DFT results

When ordered Ba0.5Sr0.5Pt4B in P6/mmm is calculated with DFT-r2SCAN, the unscreened Drude plasma frequency ħω_p is 3.63 eV, the smallest eigenvalue of the unscreened plasma frequency tensor is 2.79 eV, the lowest plasmon energy is 20.90 eV, the −ε1/ε2 at 633 nm is 0.05, the solar absorptance of an opaque sample is 42 % and the T_lum (film thickness 10 nm) is 23 %.
We ran DFT-r2SCAN on Cu3Al in R-3m and found that its electronic density of states at the Fermi level N(EF) is 0.27 per eV per atom.
We ran DFT-r2SCAN on ordered Ba0.5Sr0.5InGe in P-3m1 and found that its n(Ba 5p) per atom summed over filled states is 5.9, its normalized first moment of the occupied Ba 5p projected density of states about EF is -14.04 eV, its n(In 5s) per atom summed over filled states is 1.2, its normalized first moment of the occupied In 5s projected density of states about EF is -5.92 eV, its n(In 5p) per atom summed over filled states is 2.4 and its normalized first moment of the occupied In 5p projected density of states about EF is -2.87 eV.
We ran DFT-r2SCAN on BaSrAuGe3 in Fmmm and found that its E_form is -0.72 eV/atom.